Simulation summary

Crystal & System & Functional & Remark & Result \\
\hline
GaN(10-10), with one F on each top Ga and one H on each top N & band of the Ga-F stretch of F bonded to Ga (6 modes per cell), 1.0 nm² cell & PBEsol & - & mean length of the stretching bonds 1.781 Å \\
H-terminated Ge(001)-(2×1) & band of the Ge-H stretch of GeH bonded to two Ge (one mode per cell) at the reacting site after the step H* + H* → H2(g) (with both atoms from the first of two neighbouring top atoms that aren't dimerised (GeH-H and GeH-H); each site atom also has an outer H), cell covering 2.6 square nanometres & r2SCAN+rVV10 & the product may have lower forms & mean length of the stretching bonds 1.542 Å; Cartesian force constant between the bond's two atoms (along the bond) 15.1 eV/Å² \\
bare AlN(10-10) & band of the antisymmetric C-H stretch of CH3 bonded to N (4 modes per cell) at the reacting site after the step SiMe3(NMe2) → SiMe3* + NMe2*, 0.9 nm² cell & rev-vdW-DF2 & the product may have lower forms & mean length of the stretching bonds 1.111 Å \\
(NH2 + H)/Si(100)-(2×1) with one pair on every dimer and all pairs oriented alike along the row & band of the Si-H stretch of SiH bonded to three Si (one mode per cell) at the reacting site before the step N-H* + SiMe3(NMe2) → N-SiMe3* + HNMe2, cell covering 1.2 square nanometres & r2SCAN+rVV10 & - & mean length of the stretching bonds 1.498 Å; Cartesian force constant between the bond's two atoms (along the bond) 15.5 eV/Å² \\
OH-terminated α-cristobalite SiO2(101) with 4.9 single Si-OH groups per nm² & band of the O-H stretch of OH bonded to Si (2 modes per cell) at the reacting site before the step O-H* + HfCp(NMe2)3 → O-Hf(C5H5)(NMe2)2* + HNMe2, cell covering 1.6 square nanometres & rev-vdW-DF2 & - & mean length of the stretching bonds 0.976 Å \\
otherwise H-terminated Si0.25Ge0.75(001)-(2×1) & band of the antisymmetric Ge-H stretch of GeH3 bonded to Si (4 modes per cell) at the reacting site after the step Ge2H6(g) → GeH3* + GeH3* (at the two atoms of one dimer (bare Si and bare Si)), cell covering 2.5 square nanometres & PBEsol & the product may have lower forms & mean length of the stretching bonds 1.538 Å \\
HfO2(-111) (monoclinic, hydroxylated, terminal OH 2.3/nm², bridging OH 2.3/nm²) & band of the Hf-O stretch of OH bonded to two Hf (mixed with the skeletal bend at Hf bonded to three Br and three O; one mode per cell) at the reacting site after the step O-H* + HfBr4 → O-HfBr3* + HBr, cell covering 1.3 square nanometres & rev-vdW-DF2 & the product may have lower forms & mean length of the stretching bonds 2.156 Å \\
(0001)-oriented α-Al2O3 with a hydroxylated surface (15.3 bridging OH sites/nm²) & band of the O-H stretch of weakly hydrogen-bonded OH bonded to two Al (2 modes per cell) at the reacting site after the step O-H* + SiMe3(NMe2) → O-SiMe3* + HNMe2, cell covering 1.4 square nanometres & rev-vdW-DF2 & the product may have lower forms & mean length of the stretching bonds 0.967 Å \\